First-principles data

FeCoNi2 (space group #119) by EAM (force field) -> arithmetic mean of the Voigt and Reuss shear moduli 63.11 GPa, aggregate Young's modulus Y (VRH) 167.3 GPa, elastic constant C11 199.2 GPa, elastic constant C12 137.6 GPa, elastic constant C13 144.6 GPa, elastic constant C33 190.6 GPa
PbHfO2S (space group #123) by DFT (PBE) -> enthalpy of formation -1.97 eV atom⁻¹